Computed values

monoclinic Pb$_{6}$STe$_{5}$ (space group C2/m), biaxially strained by -2% in the (010) plane by HSE06 -> theoretical smallest direct gap 1.018 eV
PbIn2O4 (space group Fd-3m), on the lattice of CaIn2O4 by HSE06 -> theoretical smallest direct gap 3.335 eV, shear modulus (Hill average) 21.56 GPa, Young's modulus (Hill average) 62.10 GPa, elastic constant C11 199.8 GPa, elastic constant C12 160.3 GPa, elastic constant C44 22.85 GPa
rhombohedral ordered Mg$_{0.25}$Hg$_{0.75}$S (space group R3m), +2% uniaxial deformation along [1-100], cell otherwise fixed by HSE06 -> theoretical smallest direct gap 0.903 eV, energy relative to the unstrained cell 2.715 meV/atom, uniaxial stress, positive in tension 1.767 GPa
monoclinic MgIn$_{2}$Se$_{2}$Te$_{2}$ (space group C2) by evGW0@r²SCAN -> theoretical smallest direct gap 2.323 eV
orthorhombic In$_{3}$BP$_{4}$ (space group Amm2) by WC (remark: doubtful: the gap is so narrow that the bands may be crossed or inverted) -> theoretical smallest direct gap 0.080 eV
trigonal CsYCdCl$_{6}$ (space group P312) by PBEsol -> theoretical smallest direct gap 4.136 eV
rhombohedral Ti$_{2}$PtNiSi$_{2}$ (space group R3m) by HSE12s -> theoretical smallest direct gap 1.629 eV, median energy of the optical transitions 3.303 eV
Na2PtO3 (space group C2/m) by HSE06 -> theoretical smallest direct gap 3.282 eV
stibnite antimony trisulfide, uniaxially strained by +0.75% along [001] by LDA -> theoretical smallest direct gap 1.282 eV; vs experiment: unstrained Sb2S3 (Pnma): smallest direct gap = 1.72 eV (single crystal, optical absorption)
monoclinic HfZrMo$_{4}$O$_{16}$ (space group C2/m), +3% uniaxial deformation along [100], cell otherwise fixed by PBEsol -> theoretical smallest direct gap 2.981 eV
BaTiO3 (space group Amm2), +3% shear strain between [010] and [100] by vdW-DF-C09 -> theoretical smallest direct gap 2.228 eV; vs experiment: unstrained BaTiO3 (tetragonal, P4mm): smallest direct gap = 3.05 eV (single crystal, 298 K, from k^2 extrapolation, optical absorption edge)
trigonal Nb$_{3}$TeCl$_{7}$ (space group P3m1) by r²SCAN+rVV10 -> theoretical smallest direct gap 0.902 eV
trigonal Zr$_{3}$Pt$_{2}$S$_{7}$Se$_{3}$ (space group P3m1) by HSE06+D3(BJ) -> theoretical smallest direct gap 1.333 eV
InCl3, sheet by GW (G₀W₀@r²SCAN) -> theoretical smallest direct gap 7.402 eV
monoclinic Zn$_{2}$WO$_{4}$ (space group C2/c) by HSE06 -> theoretical smallest direct gap 2.037 eV
trigonal Pb$_{4}$Sn$_{2}$Se$_{5}$Te (space group P3m1), 2 GPa by HSE06 -> theoretical smallest direct gap 0.354 eV